DFT results

tetradymite-type Sb2SeTe2 (R-3m), -2% biaxial strain in the (11-20) plane; r²SCAN+D3(BJ); ΔE vs. the undeformed cell: 5.806 meV per atom; mean in-plane stress (negative in compression): -1.549 GPa
IrGe₄ (P3₁21), -4.5% biaxial (0001) strain at constant perpendicular cell length; PET-OMat-S (machine-learned potential); ΔE vs. the undeformed cell: 65.18 meV per atom; mean in-plane stress (negative in compression): -14.27 GPa
KNaPH (P3m1), +3% axial strain along [11-20] at fixed cross-section; PET-OMat-S (machine-learned potential); ΔE vs. the undeformed cell: 2.518 meV per atom; uniaxial stress (tension positive): 1.099 GPa
Au (Fm-3m), +2.4% uniaxial strain along [110], other dimensions held; MS1 (remark: doubtful: the k-mesh, or the interpolation on it, may be too coarse); ΔE vs. the undeformed cell: 4.150 meV per atom; uniaxial stress (tension positive): 3.323 GPa